Q: What does HSE give for ZrTi2Te6 [P-31m] (remark: doubtful: it includes the strain energy of another functional's geometry)?
A: The E_form is -0.89 eV per atom.

Task: estimate the GGA-PBEsol result for Cr2FeIr9 [P-3m1].
Answer: E_form -0.15 eV per atom

Q: What does TM give for In4NP2Sb [P3m1]?
A: The E_form is 0.09 eV per atom.

Task: estimate the optB88-vdW result for ZrPt2S3Se3 [P3m1].
Answer: E_form -0.83 eV per atom

Q: What does r2SCAN+D3(BJ) give for AuAlS2 [R-3m]?
A: The E_form is -0.91 eV per atom.

Task: estimate the PET-OMat-S+D3(BJ) (machine-learned potential) result for Ga2Al3Sb5 [I-4m2].
Answer: E_form -0.07 eV per atom

Task: estimate the r²SCAN result for NaSr2O6I [R-3].
Answer: E_form -2.01 eV per atom

Q: What does LAK give for SrAg2P4 [I4/mmm] (remark: doubtful: it includes the strain energy of another functional's geometry)?
A: The E_form is -0.19 eV per atom.

Task: estimate the r²SCAN result for Na3LiBe2S4 [Cm].
Answer: E_form -1.30 eV per atom

Q: What does GGA-PBEsol give for Rb2GeClBr3 [Immm]?
A: The E_form is -1.44 eV per atom.

Q: What does GGA-PBEsol give for CsLiZnTe2 [I-4m2]?
A: The E_form is -0.87 eV per atom.

Task: estimate the HSE result for Pt2SSe3 [P-3m1] (remark: doubtful: it includes the strain energy of another functional's geometry).
Answer: E_form -0.47 eV per atom

Task: estimate the vdW-DF-cx result for tungsten sesquioxide [P6_3/mmc].
Answer: E_form -1.24 eV per atom

Q: What does r2SCAN+D4 give for CdZn4Te5 [R3m] (remark: doubtful: it includes the strain energy of another functional's geometry)?
A: The E_form is -0.53 eV per atom.

Q: What does GGA-PBEsol give for RbCsI2S6 [Pm]?
A: The E_form is -0.09 eV per atom.

Q: What does GGA-PBEsol give for Ba2Rh4Ge2AsP [Amm2]?
A: The E_form is -0.87 eV per atom.